With GGA-PBEsol, we obtain for the (100) surface of RhCo₂ (space group P4/nmm) (10.3 Å slab) a surface formation energy of 2.7 J/m^2.
Calculations on Ge substituting for Pt in Cu3Au-type TiPt₃ (substituted fraction x = 1/24) with HSE yield a substitution energy of 2.5 eV.
With GGA-PBEsol, we obtain for Y4Fe4InGa (space group C2/m) a polycrystalline longitudinal sound velocity of 4.696 km s⁻¹, a polycrystalline shear wave velocity of 2.497 km s⁻¹ and a Debye characteristic temperature from elastic data of 309.2 K.
Calculations on WRh₂ (space group P2₁/m) with WC yield a DOS near E_F (about ±0.4 eV) of 0.724 states/eV per atom.
Calculations on the (010) surface of NbCoB₂ (space group Pnma) (6.3 Å slab) with DFT-LDA yield a calculated VBM–CBM gap of 0.0 eV.
With HSE06+D3(BJ), we obtain for HfPtS₄ (space group C2/m) (remark: doubtful: it includes the strain energy of another functional's geometry) a ΔE_f of -1.1 eV/atom.
Calculations on SrCuBi (space group Cmcm) with PET-OMat-S (machine-learned potential) yield a K_0 of 40 GPa.
Calculations on As substituting for Se in WMoS₃Se (space group P3̄m1) (substituted fraction x = 1/6) with rVV10 (remark: doubtful) yield a total magnetization of the cell of 0.337 μB and a max. atomic spin moment m_s of 0.057 μB.